First-principles data

Calculations on the (010) surface of TiRu3Al2 [Cmmm] (12.7 Å film) with PBEsol yield a density of states within about 0.2 eV of the Fermi energy of 0.797 states/eV per atom.

With PBEsol, we obtain for the Co-Ni-Cu compound Co$_4$NiCu$_2$ [No. 160] a density of states within about 0.2 eV of the Fermi energy of 0.921 states/eV per atom, a DOS spin polarization near E$_F$ of -63.37 % and a highest spin magnetic moment among all atomic sites of 1.685 μB.

With rMS-RPBEl, we obtain for the (10$\bar{1}$0) facet of Sc-Rh-Ga compound Sc$_2$Rh$_3$Ga [No. 164] (film thickness 11.4 Å) a density of states within about 0.2 eV of the Fermi energy of 0.444 states/eV per atom.

With r2SCAN+D3(BJ)+SOC, we obtain for the (110) facet of Mg-Zr-Pt-Pd compound MgZrPtPd [No. 216] (film thickness 9.2 Å) (remark: doubtful) a density of states within about 0.2 eV of the Fermi energy of 0.593 states/eV per atom.

With PBEsol, we obtain for the (010) surface of Ti4CoAl3 [Cm] (7.5 Å film) a density of states within about 0.2 eV of the Fermi energy of 1.086 states/eV per atom.

Calculations on a (001) film of ScHfAg (about 12 Å thick ({001} on the underlying tetragonal axes), with Li for the outermost Sc) with r2SCAN yield a density of states within about 0.2 eV of the Fermi energy of 0.894 states/eV per atom.

With optB88-vdW, we obtain for a sheet of TaSn3SSe7 [Pm] (2 layers) a density of states within about 0.2 eV of the Fermi energy of 0.164 states/eV per atom.

With MS0, we obtain for the (001) surface of SrIr4In6 [I-42m] (15.0 Å film) a density of states within about 0.2 eV of the Fermi energy of 0.711 states/eV per atom.

Calculations on the (001) surface of ZrAu [P4/nmm] (12.6 Å film) with HSE06 yield a density of states within about 0.2 eV of the Fermi energy of 0.501 states/eV per atom.

With LDA (VWN), we obtain for the Y-Pt-Ag compound YPtAg [No. 63] a density of states within about 0.2 eV of the Fermi energy of 0.429 states/eV per atom.

Calculations on the (100) facet of Ti-W compound Ti$_3$W$_4$ [No. 42] (film thickness 7.9 Å) with r2SCAN+rVV10 yield a density of states within about 0.2 eV of the Fermi energy of 1.099 states/eV per atom.

With WC, we obtain for the (110) surface of Zr2Ru3PdSi3 [Amm2] (5.3 Å film) a density of states within about 0.2 eV of the Fermi energy of 0.591 states/eV per atom.

With PBEsol, we obtain for the (010) facet of Fe$_2$Zr$_3$Si$_4$ (iron zirconium silicide) [No. 12] (film thickness 7.8 Å) a density of states within about 0.2 eV of the Fermi energy of 0.699 states/eV per atom, a DOS spin polarization near E$_F$ of -16.52 % and a highest spin magnetic moment among all atomic sites of 1.885 μB.

Calculations on a (001)-oriented film of Ti$_2$MoGe$_2$Si$_4$ (approximately 13 Å thick, indexed in the unit cell of the ordered structure) with PBEsol yield a density of states within about 0.2 eV of the Fermi energy of 0.656 states/eV per atom.

Calculations on the MAX-phase V$_2$GaC (11$\bar{2}$0) surface (film thickness 5.8 Å) with r2SCAN yield a density of states within about 0.2 eV of the Fermi energy of 0.495 states/eV per atom.

Calculations on a two-dimensional structure of Ti$_2$PS$_2$ [No. 166] (2L) with optB88-vdW yield a density of states within about 0.2 eV of the Fermi energy of 0.492 states/eV per atom.

Calculations on the Mg-Zr-Zn compound MgZrZn$_2$ [No. 123] with r2SCAN yield a density of states within about 0.2 eV of the Fermi energy of 0.480 states/eV per atom and a ⟨v$_F$⟩ of 5.474 10⁵ m/s.

With vdW-DF-cx, we obtain for the (10-10) surface of HfN [P63/mmc] (10.8 Å film) a density of states within about 0.2 eV of the Fermi energy of 0.366 states/eV per atom.

Calculations on the (110) surface of CaIn3Bi2 [C2/c] (11.2 Å film) with HISS yield a density of states within about 0.2 eV of the Fermi energy of 0.176 states/eV per atom.

With PBEsol, we obtain for the (010) facet of Ti-Al compound TiAl$_5$ [No. 12] (film thickness 8.5 Å) a density of states within about 0.2 eV of the Fermi energy of 0.524 states/eV per atom.

Calculations on the SnSi$_3$CGe$_3$ (010) surface [No. 38] (film thickness 16.5 Å) with r2SCAN (remark: doubtful: the cells may differ in a second way, such as a distortion that only some of them made, so their differences needn't come from the stated change) yield a density of states within about 0.2 eV of the Fermi energy of 0.257 states/eV per atom.

Calculations on the (110) surface of TiTaWAl [F-43m] (4.5 Å film) with r2SCAN yield a density of states within about 0.2 eV of the Fermi energy of 1.036 states/eV per atom.

Calculations on the (001) facet of LaIrGe (lanthanum iridium germanide) [No. 198] (film thickness 6.5 Å) with MS-PBEl yield a density of states within about 0.2 eV of the Fermi energy of 0.715 states/eV per atom.

With HSE06, we obtain for the (10$\bar{1}$0) facet of Mg$_3$Y$_3$CuSi$_2$ (magnesium yttrium copper silicide) [No. 189] (film thickness 18.5 Å) a density of states within about 0.2 eV of the Fermi energy of 0.321 states/eV per atom.